DFT results

Compound & System & Theory & Remark & Initial-state Zn 1s core-level binding energy shift relative to the Zn average in the defect-free film [eV] & Initial-state ΔBE(Zn 1s) vs. the same atom without the defect [eV] \\
\hline
a-InGaZnO4 & Zn atom (bonded to 5 O; 3.47 Å from the defect) at interstitial H (charge -1; as a hydroxyl; nearest metals Zn at 2.5 Å, Zn at 2.6 Å, In at 2.6 Å, In at 2.8 Å and Ga at 2.9 Å) & r²SCAN & not checked against measurements; a learned potential made the glass; metals trap two of the electrons, and in HSE06 such forms are almost never as stable as charge +1; includes a lasting rearrangement of the glass; without the cell's charged background, about 0.2 eV higher per unit of positive charge; with the core hole its sign may differ & -0.61 & -0.17 \\